compound, space group, case, method, remark, γ_surf [J/m^2], experiment
tetragonal Cu3Si, No. 139, "(100) surface, film 3.6 angstroms in thickness", PBEsol, -, 1.58, -
tetragonal LaAgSb2, No. 129, "(100) surface, film 4.4 angstroms in thickness", PET-OMAD-S (machine-learned potential), -, 0.76, -
orthorhombic tridymite (SiO2), No. 20, "(110) surface, film 4.4 angstroms in thickness", SevenNet-0+D3(BJ) (machine-learned potential), -, 0.66, "SiO2 (amorphous): mean surface energy = 0.259 J/m² (296 K, surface in air, HF solution calorimetry)"
hexagonal ZrN, No. 194, "(10-10) surface, film 8.2 angstroms in thickness", PBE, doubtful: it includes the strain energy of another functional's geometry, 1.52, -
BaLu2Zr, P-6m2, "(11-20) surface, 5.2 Å film", PET-OMAD-S (machine-learned potential), -, 0.77, -
rutile SnO2, No. 136, "(100) surface, film 9.7 angstroms in thickness", rigid-ion Morse (force field), -, 2.20, -
Heusler ScCu2In, -, "(110) surface, film 9.1 angstroms in thickness", r2SCAN, doubtful: it includes the strain energy of another functional's geometry, 1.43, -
Cs2Se3, Cmc21, "(100) surface, 16.2 Å film", PW91, doubtful: it includes the strain energy of another functional's geometry, 0.15, -
millerite (NiS), -, "(11-20) surface, film 18.8 angstroms in thickness", PBEsol, -, 0.81, -
C40 VSi2, -, "(0001) surface, film 8.4 angstroms in thickness", PBEsol, -, 2.36, -
Cd3SSeTe, P3m1, "(11-20) surface, 8.7 Å film", PBE, doubtful: it includes the strain energy of another functional's geometry, 0.19, -
monoclinic NiCuAl, No. 8, "(010) surface, film 4.1 angstroms in thickness", r2SCAN, doubtful: it includes the strain energy of another functional's geometry, 2.01, -
tetragonal LaPtGe, No. 109, "(110) surface, film 7.6 angstroms in thickness", PBE, -, 0.97, -
rhombohedral Pb4SnSe5, No. 166, "(11-20) surface, film 6.6 angstroms in thickness", PBE, -, 0.45, -
WMoSi4, C2/m, "(100) surface, 7.8 Å film", MACE-MPA-0 (machine-learned potential), -, 2.31, -
monoclinic ordered Cs0.5Rb0.5GaS2, No. 5, "(100) surface, film 7.1 angstroms in thickness", PBE+D4, doubtful: it includes the strain energy of another functional's geometry, 0.20, -
rhombohedral NaTaN2, No. 166, "(11-20) surface, film 7.8 angstroms in thickness", SevenNet-0 (machine-learned potential), -, 1.45, -
monoclinic YSc4N5, No. 12, "(100) surface, film 9.3 angstroms in thickness", PET-OMat-S (machine-learned potential), -, 2.66, -
orthorhombic Cd3Se2S, No. 44, "(100) surface, film 8.6 angstroms in thickness", PET-MAD-S 1.6 (machine-learned potential), -, 0.38, -
tetragonal NaTmO2, No. 141, "(001) surface, film 5.1 angstroms in thickness", PBE, -, 0.68, -
Cu3Ni, Pm-3m, "(111) surface, 4.1 Å film", PBEsol, -, 1.82, -
rhombohedral K4ZnAs2, No. 166, "(11-20) surface, film 14.2 angstroms in thickness", PET-OMAD-S+D3(BJ) (machine-learned potential), -, 0.46, -
tetragonal GdPd2P2, No. 139, "(100) surface, film 6.2 angstroms in thickness", PBE, -, 1.16, -
C49 TiSi2, No. 63, "(100) surface, film 7.1 angstroms in thickness", LDA, -, 2.38, -
trigonal In3GaN3As, No. 156, "(11-20) surface, film 5.4 angstroms in thickness", r2SCAN+rVV10, doubtful: it includes the strain energy of another functional's geometry, 0.92, -
tetragonal AgCuIn4, No. 97, "(100) surface, film 13.5 angstroms in thickness", revPBE, doubtful: it includes the strain energy of another functional's geometry, 0.48, -
trigonal KAgIn2Se2, No. 164, "(11-20) surface, film 6.1 angstroms in thickness", SevenNet-0 (machine-learned potential), -, 0.27, -
ilmenite-type ZnTiO3, No. 148, "(0001) surface, film 13.8 angstroms in thickness", LDA, doubtful: it includes the strain energy of another functional's geometry, 0.98, -
AuCuIn8, C222, "(010) surface, 6.0 Å film", PBEsol, -, 0.52, -
monoclinic Ta3Ge4Si2, No. 5, "(001) surface, film 20.0 angstroms in thickness", optB88-vdW, doubtful: it includes the strain energy of another functional's geometry, 1.99, -
HfNbO4, I41/a, "(001) surface, 10.4 Å film", PBE, -, 0.86, -
rhombohedral Al2CS, No. 160, "(11-20) surface, film 5.2 angstroms in thickness", PET-OMAD-S (machine-learned potential), -, 1.37, -